{"compound": "hydroxylated monoclinic HfO2 (-111) facet with 2.3 terminal OH and 2.3 μ-OH groups per nm²", "system": "surface O atom (bonded to H and Hf, and to B of the adsorbate; 0.1 Å above the adsorbate-free surface's top heavy atom) beside intact adsorbed BMe3, at a coverage of 0.76/nm²", "method": "r2SCAN ΔSCF on r2SCAN+rVV10 geometries", "remark": "its lab check passed, but had no case like this", "binding energy Eb of the oxygen 1s level with respect to the vacuum level of the surface without adsorbates (calibrated to one measured line) [eV]": 536.82, "O 1s BE shift from the substrate signal [eV]": 1.62, "O 1s BE shift from the substrate line (initial-state part only) [eV]": 0.56, "relaxation contribution to the O 1s chemical shift with respect to the substrate peak [eV]": 1.06}
{"compound": "α-cristobalite SiO2(101) surface with 4.9 single silanol groups per nm²", "system": "surface O atom (bonded to Si, and to V of the adsorbate; 0.3 Å below the adsorbate-free surface's top heavy atom) beside the adsorbed product of the step O-VCl3* + NH3 → O-VCl2(NH2)* + HCl (earlier: VCl4 binds at O-H and loses Cl as HCl), at a coverage of 0.61/nm²", "method": "HSE06 ΔSCF on r2SCAN+rVV10 geometries", "remark": "its lab check passed, but had no case like this; the product may have lower forms", "binding energy Eb of the oxygen 1s level with respect to the vacuum level of the surface without adsorbates (calibrated to one measured line) [eV]": 537.33, "O 1s BE shift from the substrate signal [eV]": -0.62}
{"compound": "hydroxylated α-Al2O3(0001), with 15.3 bridging OH per nm²", "system": "surface O atom (bonded to 2 Al, and to Al of the adsorbate; accepting an H bond from O; level with the adsorbate-free surface's top heavy atom) beside the adsorbed product of the step O-AlMe2* + H2O2 → O-AlMe(OMe)* + H2O (earlier: AlMe3 monomer binds at O-H and loses Me as CH4), coverage 0.73 per nm²", "method": "HSE06 ΔSCF on r2SCAN+rVV10 geometries", "remark": "its lab check passed, but had no case like this; the product may have lower forms", "binding energy Eb of the oxygen 1s level with respect to the vacuum level of the surface without adsorbates (calibrated to one measured line) [eV]": 534.04, "O 1s BE shift from the substrate signal [eV]": -0.11}